First-principles data

- substitutional Au at the Σ5(210)[001] symmetric tilt grain boundary in fcc Cu, 1 Au atom per 0.14 nm² of GB, loaded normal to the GB at 0 K, lateral dimensions fixed, 30-site bicrystal, minimum width 3.6 Å, GB spacing 12 Å, strain relative to the clean bicrystal length, tension positive: r2SCAN meta-GGA normal stress σ at a strain of 0% -5.3 GPa, normal stress σ at a strain of 3% 1.0 GPa, normal stress σ at a strain of 6% 6.2 GPa, normal stress σ at a strain of 9% 10.3 GPa, normal stress σ at a strain of 12% 13.7 GPa, normal stress σ at a strain of 15% 16.3 GPa
- Cd substituting for Al at the Σ9 (221)[1-10] symmetric tilt grain boundary in fcc Al, one Cd atom per 0.48 nm² of boundary, pulled along its normal at 0 K with the lateral lattice held, 80-site bicrystal 5.6 Å across at its narrowest with boundaries 14 Å apart, strain counted from the clean bicrystal's length, tension positive: GGA-PBEsol normal stress σ at a strain of 18% 8.4 GPa, normal stress σ at a strain of 19.5% 8.9 GPa, normal stress σ at a strain of 20.25% 9.1 GPa, normal stress σ at a strain of 21% 7.0 GPa